Calculated properties

Li2SbNbO6 [R-3], (11-20) face, t_film = 10.4 Å by MACE-MPA-0 (machine-learned potential) => E_surf 1.00 J m⁻²
CdSe [Fm-3m], (001) face, t_film = 14.2 Å by AM05 (remark: doubtful: it includes the strain energy of another functional's geometry) => E_surf 0.32 J m⁻²
O3-type CrNaS2 [R-3m], (11-20) face, t_film = 7.1 Å by BLYP (remark: doubtful: it includes the strain energy of another functional's geometry) => E_surf 0.61 J m⁻²
VTa4C5 [Immm], (010) face, t_film = 8.8 Å by PET-OMat-S (machine-learned potential) => E_surf 1.13 J m⁻²
WNb2CN2 [Amm2], (010) face, t_film = 7.3 Å by DFT-PBE (remark: doubtful: it includes the strain energy of another functional's geometry) => E_surf 2.90 J m⁻²
ZnHgSe2 [P6_3mc], (10-10) face, t_film = 3.6 Å by r2SCAN+D3(BJ) (remark: doubtful: it includes the strain energy of another functional's geometry) => E_surf 0.33 J m⁻²
ZrSiO4 [F-43m], (110) face, t_film = 11.7 Å by DFT-PBE (remark: doubtful: it includes the strain energy of another functional's geometry) => E_surf 1.39 J m⁻²
MoTaN2 [P-3m1], (10-10) face, t_film = 5.0 Å by PET-MAD-S 1.6 (machine-learned potential) => E_surf 1.99 J m⁻²